Simulation summary

[LDA] ordered Sr0.5Ca0.5NiAl3 (space group #38), at the lattice parameters of SrCaPt2Al6: density of states within about 0.2 eV of the Fermi level = 0.529 states/eV per atom
[r2SCAN] WMo2Ge2 (space group #127), at the lattice parameters of Ti2WGe2: density of states within about 0.2 eV of the Fermi level = 0.736 states/eV per atom
[optB88-vdW] rock-salt germanium carbide: density of states within about 0.2 eV of the Fermi level = 0.433 states/eV per atom, mean Fermi velocity = 6.924 10⁵ m/s
[HSE12s] Ir6AgNi (space group #123) (remark: doubtful: the run may have ended in a false, metastable or unconverged electronic or spin state): density of states within about 0.2 eV of the Fermi level = 0.591 states/eV per atom, spin polarisation near the Fermi level = -28.78 %, largest spin moment on one atom = 1.362 μB
[PBEsol] ZrTa4Mo (space group Amm2): density of states within about 0.2 eV of the Fermi level = 1.327 states/eV per atom
[vdW-DF3-opt2] copper(I) telluride (space group #12): density of states within about 0.2 eV of the Fermi level = 0.247 states/eV per atom
[optB86b-vdW] Fe3Co4Ni3 (space group P3m1): density of states within about 0.2 eV of the Fermi level = 1.102 states/eV per atom, spin polarisation near the Fermi level = -54.70 %, largest spin moment on one atom = 2.449 μB
[PBEsol] AuCaSb (space group #186) (remark: doubtful: the average over energy may be far from the value at the Fermi level itself, and can even change the other way): density of states within about 0.2 eV of the Fermi level = 0.059 states/eV per atom
[r2SCAN] Sn3Si6C (space group #44), (001) plane strained biaxially by +1% (remark: doubtful: the k-mesh, or the interpolation on it, may be too coarse): density of states within about 0.2 eV of the Fermi level = 0.133 states/eV per atom
[r2SCAN] Co3NiAl4 (space group Im-3m), on the lattice of Co3PtAl4: density of states within about 0.2 eV of the Fermi level = 0.356 states/eV per atom, spin polarisation near the Fermi level = 29.13 %, largest spin moment on one atom = 0.772 μB
[HSE06] Ta2Ge (space group #140): density of states within about 0.2 eV of the Fermi level = 0.434 states/eV per atom
[PBEsol+SOC] Pt3GdGe (space group #99), at the lattice parameters of ScPt3Ge: density of states within about 0.2 eV of the Fermi level = 0.461 states/eV per atom, largest spin moment on one atom = 6.725 μB, largest orbital moment on one atom, in size = 0.062 μB
[LAK] beta-zirconium (space group #229): density of states within about 0.2 eV of the Fermi level = 2.015 states/eV per atom, mean Fermi velocity = 3.769 10⁵ m/s
[PBEsol] CaNiCoC2 (space group I-4m2): density of states within about 0.2 eV of the Fermi level = 0.678 states/eV per atom, shear modulus (Hill average) = 53.14 GPa, Young's modulus (Hill average) = 141.3 GPa, elastic constant C11 = 295.5 GPa, elastic constant C12 = 77.25 GPa, elastic constant C13 = 80.74 GPa
[OFR2] GaAuHf (space group #189): density of states within about 0.2 eV of the Fermi level = 0.561 states/eV per atom
[r2SCAN] Ti4CoCu (space group P4/mmm), on the lattice of Ti4CoAg: density of states within about 0.2 eV of the Fermi level = 0.713 states/eV per atom, spin polarisation near the Fermi level = 6.43 %, largest spin moment on one atom = 1.301 μB